| compound | symmetry | method | elastic constant C44 [GPa] | Poisson's ratio (Hill average) | longitudinal speed of sound in a polycrystal [km/s] | transverse speed of sound in a polycrystal [km/s] | elastic Debye temperature [K] |
|---|---|---|---|---|---|---|---|
| MgNaSb | No. 129 | PET-OMat-S (machine-learned potential) | 12.92 | 0.273 | 3.686 | 2.059 | 224.8 |